DFT results

Crystal; Symmetry; System; Theory; net spin magnetisation per cell [μ_B]; Maximum local spin moment [μ_B]
2H-SiC; P63mc; Ir substituting for Si, 4.17% Ir; DFT-HSE06; 1; 0.288